Computed values

Hg2PuF4 (mercury plutonium fluoride) [C2/m]
functional: r2SCAN+U
theoretical band gap: 0.00 eV

C24H36CoN2O8 [P1]
functional: r2SCAN+rVV10
density-of-states mass of conduction electrons: 13 m_0
effective density of states for electrons at T = 300 K: 1.2e+21 cm⁻³
spacing of the two lowest conduction bands in the spin channel of the CBM: 1.18 eV
separation between Ec↑ and Ec↓: 1.38 eV
m*_DOS,h: 12 m_0
NV (300 K): 1e+21 cm⁻³